Computed values

Crystal; Space group; System; Theory; Remark; Result
HfZrGe2O8; I-4m2; Al_Ge center (site 1 of 2), 1 in every 6 substituted; DFT (PBEsol); -; substitution energy E_sub -0.73 eV
HfZr2N3 (hafnium zirconium nitride); I4/mmm; (110) surface, d_slab = 6.8 Å; DFT (PBEsol); -; E_surf 1.63 J/m2
Fe-Co compound Fe4Co; C2/c; (001) surface, d_slab = 6.6 Å; r2SCAN meta-GGA; doubtful; workfunction 4.55 eV
ThOs2B2 (thorium osmium boride); Fddd; Zr_Th center, 1 in every 6 substituted; r2SCAN+D3(BJ)-ATM; -; N(E) within ~0.4 eV of E_F 0.330 states/eV per atom
FeCoP; Pnma; -; SevenNet-l3i5 (machine-learned potential); -; E_f -0.58 eV per atom
Cs5RbCl6 (cesium rubidium chloride); P-3m1; (10-10) surface, d_slab = 8.4 Å; HSE06@PBE; -; valence band maximum below the vacuum level 6.38 eV
Pd-Sn compound PdSn; Pnma; (010) surface, d_slab = 7.9 Å; rev-vdW-DF2; -; E_surf 1.14 J/m2
PdNiGeSi; P21/m; -; r2SCAN meta-GGA; doubtful: it includes the strain energy of another functional's geometry; E_f -0.40 eV per atom
Ni2GeSi; P21/m; (010) surface, 5.1 Å film; DFT (PBEsol); -; workfunction 4.66 eV
Ge3Si2C; Imm2; (100) surface, 3.6 Å film; DFT-LDA; -; calculated E_g^dir 1.141 eV
Cd2HgZn2S5 (cadmium mercury zinc sulfide); R3m; (11-20) surface, d_slab = 6.0 Å; r2SCAN meta-GGA; -; EA 4.00 eV
bcc elemental iron; -; (001) surface, d_slab = 5.7 Å; DFT (PBE); -; "average nearest-neighbor distance 2.451 Å; geometric slab thickness excluding atomic radii 4.314 Å; minimum nearest-neighbour distance 2.451 Å"